Simulation summary

Crystal  Symmetry  System  Method  Remark  Result
gas-phase dissociative electron attachment e⁻ + SnMe2(OMe)2 → SnMe2(OMe)⁻ + OCH3  -  -  CCSD(T)//ωB97X-D3(BJ)  not checked against measurements  thermochemical threshold energy at 0 K 1.61 eV
gaseous Ga(C5Me5)  -  name: (pentamethylcyclopentadienyl)gallium  binary-encounter-Bethe (BEB) theory on Hartree-Fock orbitals with an ωB97M-V threshold  this method missed its lab check  peak total electron-impact ionization cross section 27.4 Å²
amorphous oxide of In and Zn in the atomic ratio 5:1  -  In atom (bonded to 5 O; 3.63 Å from the defect) at interstitial H (charge -1; as H on metal; nearest metals In at 1.9 Å, In at 1.9 Å, In at 3.1 Å, In at 3.3 Å and Zn at 3.4 Å)  r2SCAN  not checked against measurements; a learned potential made the glass; usually not the lowest form at this charge; without the cell's charged background, about 0.2 eV higher per unit of positive charge; with the core hole its sign may differ  initial-state In 1s binding-energy shift (relative to its element's mean in the defect-free film) -0.07 eV; initial-state In 1s binding-energy shift (relative to the same atom without the defect) -0.04 eV
quartz (silicon(IV) oxide)  P3_221  C-on-Si substitution adjacent to a K interstitial, charge 0, spin 1/2, about C1 symmetry, nucleus: Si with 4 O at 1.59 to 1.64 Å, 2.74 Å from the atom with the most spin  DD-PBE0 on HSE06 geometries  the isotropic part lacks core polarization  isotropic ²⁹Si hyperfine coupling a -9.61 MHz; axial ²⁹Si hyperfine coupling b (A∥ = a + 2b) -1.60 MHz
monoclinic hafnium(IV) oxide  -  Sr-on-Hf substitution adjacent to a Cu interstitial, charge +2, spin 1/2, about C1 symmetry, nucleus: O with 2 Hf at 2.04 to 2.08 Å, 1 O at 2.09 Å and 1 Sr at 2.37 Å, with the most spin  DD-PBE0 on HSE06 geometries  -  isotropic ¹⁷O hyperfine coupling a -48.7 MHz; axial ¹⁷O hyperfine coupling b (A∥ = a + 2b) -92.4 MHz; quadrupole coupling eQVzz/h of ¹⁷O -9.41 MHz; net spin on the atom (in its Voronoi cell) 0.564 electrons
a C dangling bond (backed by three Si, a C adatom over a second-layer C) with added F near the interface of nitrided SiO2 on the polar faces of 4H-SiC  -  0.4 Å into the amorphous SiO2 from interface 1, the Si face, (0001), of 4H-SiC against nitrided SiO2  HSE06  one site in one model; the site was built around H, so may be tight; a lower structure may be missing; not checked against measurements  binding energy (positive if bound) relative to a free F atom (charge +1 before and after) 1.28 eV; binding energy (positive if bound) relative to a free F atom (charge 0 before and after) 4.98 eV; binding energy (positive if bound) relative to a free F atom (Fermi level at the VBM of 4H-SiC) 2.45 eV; binding energy (positive if bound) relative to a free F atom (Fermi level at mid-gap of 4H-SiC) 4.02 eV; binding energy (positive if bound) relative to a free F atom (Fermi level at the CBM of 4H-SiC) 4.98 eV
MoCl5(ads) → MoCl4(ads) + Cl(ads) on Si-terminated tetragonal MoSi2(112), CH3-precovered at 6.5 nm⁻²  -  A = 1.24 nm²  harmonic transition-state theory on optB88-vdW//rev-vdW-DF2  the same calculation in rev-vdW-DF2 missed its lab check on clean surfaces' barriers; the surface itself rearranges; includes a transfer of charge that depends on the cell, and is probably overstated; it may split as it lands; the layer has a lower arrangement that the search missed; may include a further rebuilding of the surface; may be too fast, as any rise to the separated fragments isn't counted  log10 of the forward rate constant in s⁻¹ (200 °C) 7.4; log10 of the forward rate constant in s⁻¹ (300 °C) 8.4; log10 of the forward rate constant in s⁻¹ (400 °C) 9.0
amorphous oxide of Ga and Zn in the atomic ratio 1:2  -  Ga atom (bonded to 5 O at 1.83 to 2.24 Å), defect-free quenched configuration #4  HSE06 on r2SCAN geometries  such values missed their lab check; a learned potential made the glass  quadrupole coupling C_Q of ⁷¹Ga 22.6 MHz